DFT results

With DFT-HSE06, we obtain for Ca on Y's site next to interstitial H in cubic Y2O3 (Ia-3) (in its lowest form at each charge) (remark: not checked against measurements) a relaxation volume in charge state +1 with the Fermi level at the valence band maximum of 6.2 Å³ and an Ω_rel for q = +1 with EF at the conduction-band minimum of 10.9 Å³.
Calculations on the reaction As-Se + NH3 → As-NH2 + H-Se of one molecule with one As-Se bond in amorphous-phase As2Se3 (single reaction site chosen for low ETS and low E_product, 2.43 Å bond, first shell of attacked As: 3 Se, of leaving Se: 2 As, θ(As–Se–As) = 91°) with rev-vdW-DF2 on r2SCAN+rVV10 geometries (remark: barely checked against measurements; a learned potential made the glass; probably about 0.2 eV too low, to judge by coupled cluster on molecules) yield a relative TS energy ΔETS (w.r.t. the gas-phase reactant and guest-free glass) of 0.81 eV and a ΔE‡ relative to the molecule's lowest minimum beside the bond of 1.04 eV.
With harmonic transition-state theory on optB88-vdW//rev-vdW-DF2, we obtain for decomposition of adsorbed Pt(C2H4)F5 to adsorbed PtF5 and adsorbed C2H4 on the Pt(111) surface (remark: the same calculation in rev-vdW-DF2 missed its lab check on barriers) a log10 kf(200 °C) in s⁻¹ of 1.4, a log10 kf(300 °C) in s⁻¹ of 3.9, a log10 kf(400 °C) in s⁻¹ of 5.6 and a log10(k_rev/s⁻¹) at 300 °C, per site at unit coverages of 0.5.
With rev-vdW-DF2, we obtain for the surface step Al(CH3)2* + ZrCl4* → Al(CH3)2Cl* + ZrCl3* at the Al-terminated (110) facet of D0_23-type ZrAl3 a zirconium-chlorine distance in the activated complex (bond being broken) of 3.25 Å, a forming Al-Cl bond distance at the TS of 2.73 Å, a magnitude of the TS imaginary frequency with the slab atoms held fixed of 94 cm⁻¹, a Bader charge on the adsorbate in the transition state (net) of -2.01 e and a ZPE(TS) − ZPE(reactant state) of -0.01 eV.
With DFT-r2SCAN, we obtain for Mg on Si's site in 4H-SiC (P63mc) (4H polytype, charge -1, nearly C3v symmetry, local vibrational mode: the 3rd highest of 4, mostly of atoms other than the defect's Mg, in a phonon gap) a fractional contribution to the mode kinetic energy from a C neighbour 2.09 Å away from the Mg of the defect of 0.57, a fraction of the mode's kinetic energy on a nearby Si atom of 0.07 and a mode kinetic energy fraction on the defect Mg of 0.04.
With HSE06 on r2SCAN geometries, we obtain for germanium-doped c-BN (F-43m) (Ge on 1.56% of N sites, 1.3×10²¹ Ge atoms per cm³) (non-SOC calculation, ordered array of charge-neutral dopants, undoped r2SCAN cell parameters, dopant point group 3m) (remark: not checked against measurements; another form is close in energy, and other methods may prefer it) a computed band center of the lowest spin-majority impurity band in the band gap, measured from the valence band maximum of 1.44 eV, a computed bottom of the lowest in-gap impurity band (majority spin) above the VBM of 1.26 eV, a computed top of the lowest majority-spin impurity-derived gap band above Ev of 1.85 eV, an electron filling of the lowest-lying majority-spin impurity band within the bandgap of 100 %, a localization on Ge of the lowest majority-spin impurity band in the gap of 34 % and a weight on atoms neighboring Ge of the lowest majority-spin impurity band in the band gap of 29 %.
With harmonic transition-state theory on RPBE//rev-vdW-DF2, we obtain for SiH3Cl* scission to SiH3* + Cl* on Si-terminated CoSi2 (111) precovered by 4.0 C5H5 (Cp) nm⁻² (supercell area of 1.49 nm²) (remark: the layer has a lower arrangement that the search missed; a structure isn't fully relaxed; a lower path, on which other bonds change too, may exist; the barrier may be too low, as DFT didn't follow the whole path; the reactant is unbound in this method, so this means little) a log10 kf(200 °C) in s⁻¹ of -7.9, a log10 kf(300 °C) in s⁻¹ of -4.1 and a log10 kf(400 °C) in s⁻¹ of -1.5.
Calculations on CH2CCHNH2 adsorbed on Al/Cu-terminated θ-CuAl2(101) with rev-vdW-DF2 (remark: this method missed its lab check on binding energies) yield a harmonic free energy of adsorption at 10 Pa and 200 °C of -0.72 eV, a harmonic free energy of adsorption at 10 Pa and 300 °C of -0.42 eV and a harmonic free energy of adsorption at 10 Pa and 400 °C of -0.12 eV.
Calculations on a Si dangling bond (backed by two O and one Si) near the interface of SiO2 on Si(111) (1.4 Å into the amorphous SiO2 from interface 1, total charge 0, reaction: Si• + HCl → Si-Cl + H) with DFT-r2SCAN (remark: one path at one site in one model; not checked against measurements) yield a ΔE_rxn (separated reactants → separated products) of -0.08 eV.
Calculations on CH3CHCHC(CH3)O/NiAl(100) (Al-terminated) with detailed balance with unit sticking on RPBE//rev-vdW-DF2 (remark: the same calculation in rev-vdW-DF2 missed its lab check on binding energies) yield a log10 k_des (s⁻¹) at 200 °C of -2.8, a log10 k_des (s⁻¹) at 300 °C of 1.0 and a log10 k_des (s⁻¹) at 400 °C of 3.6.
Calculations on the hcp Ru (20-21)[1-210] symmetrical tilt grain boundary containing Mn (substitutional (Ru replaced), solute loading 4.18 atoms per nm²) with DFT-PBEsol yield a Mn dopant magnetic moment of 2.76 Bohr magnetons.
With RPBE-D3//r2SCAN+rVV10, we obtain for HNMe2 adsorbed on β-Si3N4(10-10) with 4.5 NH2 and 4.5 NH per nm² (molecular adsorption, coverage 0.76 nm⁻²) (remark: not checked against measurements) an E_slab+ads − E_slab − E_ads,free of -0.60 eV.